First-principles data

Within DD-RSH-CAM, Pt substituting for Ga in AlGa3P4 (space group P-43m) (an ordered alloy) is found to have a zero phonon line (electron capture at charge 0) of 1.19 eV, a relaxation energy (electron capture at charge 0) of 0.22 eV, a mean phonon energy (electron capture at charge 0) of 29 meV, a lower bound on the Huang Rhys factor (electron capture at charge 0) of 7.7, a classical barrier to nonradiative capture (electron capture at charge 0) of 1.06 eV and an emission peak if radiative (electron capture at charge 0) of 0.97 eV.
Within r²SCAN + Landauer transport, substitutional Mg on Al sites at the Σ3 (111)[1-10] STGB in CsCl-structured RuAl (3.24 solute atoms per nm²) (remark: this method missed its lab check on pure metals' clean boundaries; may not be converged) is found to have a specific resistance added to the clean boundary's of -0.22 fΩ m², a specific resistance of 1.28 fΩ m², a mean electron reflection probability of 64.0 % and a Landauer conductance per area of 0.4997 ×10¹⁵ S/m².
Within RPBE on rescaled r²SCAN geometries, a single N atom inserted into amorphous Ru70Ta30 (in one cell, at the highest saddle of the easiest endless path, with nearby atoms Ru 1.97, Ru 2.00, Ru 2.01, Ru 2.09, Ta 2.13, Ta 2.59 Å away, without zero-point energy) (remark: not checked against measurements; for H in metallic glasses such barriers are mostly above the measured ones; a learned potential made the glass) is found to have an activation energy of permeation (per atom, from N2 gas) of 1.19 eV.
A Zr atom (bonded to 7 O at 2.10 to 2.27 Å; 2.8 Å from the defect's centre; 4.1 Å into the orthorhombic Hf0.5Zr0.5O2 from the interface) at interstitial H (charge +1; 3.9 Å into the orthorhombic Hf0.5Zr0.5O2 from the interface) in a stack of o-phase Hf0.5Zr0.5O2(100) on an amorphous SiO2 layer was studied in PBEsol ΔSCF on HSE06 geometries (remark: atoms' shifts narrowly missed their lab check; one small model of the interface; the alloy is an ordered stand-in), where its core-level Zr 3d binding-energy shift (relative to the mean line inside the orthorhombic Hf0.5Zr0.5O2 without the defect) equals 0.28 eV, its initial-state part of the Zr 3d shift (relative to the mean line inside the orthorhombic Hf0.5Zr0.5O2 without the defect) equals 0.29 eV and its final-state (screening) part of the Zr 3d shift (relative to the mean line inside the orthorhombic Hf0.5Zr0.5O2 without the defect) equals -0.01 eV.
Within r²SCAN with half a core hole, an O atom (neighbours Zn at 1.96 Å (which has 4 O), Zn at 1.97 Å (5 O), In at 2.14 Å (5 O), In at 2.15 Å (6 O)) in amorphous In-Ga-Zn oxide (In:Ga:Zn = 2:1:2) (defect-free, quenched sample 7, 1 eV broadening, energy scale calibrated to ZnO's measured peak) (remark: such values missed their lab check; a learned potential made the glass) is found to have an onset of the O K-edge absorption (where the cross-section reaches 0.25 Mb) of 531.88 eV, a centroid of the O K-edge absorption (over 528 to 548 eV) of 539.06 eV, a peak energy of the O K-edge absorption (1st of 4 peaks) of 533.1 eV, a peak energy of the O K-edge absorption (2nd of 4 peaks) of 535.8 eV, a peak energy of the O K-edge absorption (3rd of 4 peaks) of 538.2 eV and a peak energy of the O K-edge absorption (4th of 4 peaks) of 545.8 eV.
Within HSE06-D3(BJ)//r²SCAN+rVV10, the etch step (*Ge)GeCl3 + H2O(g) → *GeH + GeCl3(OH)(g) (H2O breaking the last Ge-Ge back bond) on Ge(111), with one H on each top Ge atom (1.25 nm² cell) (remark: not checked against measurements) is found to have an adsorption energy before reaction (negative if bound) of -0.24 eV, a reaction energy (from the separated reactants to the separated products) of 1.02 eV, a reaction energy (from the separated reactants to the adsorbed products, before desorption) of 0.58 eV and a desorption energy of the gaseous product of 0.44 eV.
An O atom (bonded to 3 In; 2.77 Å from the defect) at interstitial H (charge -1; as H on metal; nearest metals In at 1.9 Å, In at 2.0 Å, In at 2.8 Å, In at 3.0 Å and In at 3.3 Å) in amorphous In2O3 was studied in LAK on r²SCAN geometries (remark: such values missed their lab check; a learned potential made the glass; usually not the lowest form at this charge), where its quadrupole coupling C_Q of ¹⁷O equals 4.25 MHz.
The reaction O-H* + O-Y(MeCp)2* → (O)2Y(MeCp)* + MeCpH (later ligand exchange; following O-H* + Y(MeCp)3 → O-Y(MeCp)2* + MeCpH; the grafted Y is bonded to one O and one OH of the surface) on amorphous SiO2 with 4.1 OH per nm² (1.45 nm² cell) was studied in rev-vdW-DF2//r²SCAN+rVV10 (remark: r2SCAN+rVV10 missed its lab check on barriers; one patch of a glass that a learned potential made), where its activation barrier (from the start of the path) equals 0.66 eV and its reverse barrier (from the adsorbed products) equals 0.67 eV.